Computed values

cubic Sr2CrAsO6 (space group Fm-3m, #225) | PBE+U | maximum spin magnetic moment on a single atom: 2.850 Bohr magnetons
CaFe2B2O7 (space group R-3c) | PBE+U | maximum spin magnetic moment on a single atom: 4.210 Bohr magnetons
tetragonal VHfZrNbO8 (space group I-4, #82), external pressure of 3 GPa | GGA-PBEsol | maximum spin magnetic moment on a single atom: 1.332 Bohr magnetons
ZnNiO2 (space group R-3m) | LDA (VWN) | maximum spin magnetic moment on a single atom: 1.495 Bohr magnetons